DFT (r2SCAN) run on In7Mg3 (C2/m) (remark: metallic, and in good metals electrons carry most of the heat) finished: K/G = 4.35, longitudinal elastic wave velocity (vl) = 3.13 km s⁻¹, speed of sound (transverse waves) = 1.31 km s⁻¹, Debye velocity = 1.48 km s⁻¹, θD = 153 K, minimum phonon thermal conductivity = 0.38 W/mK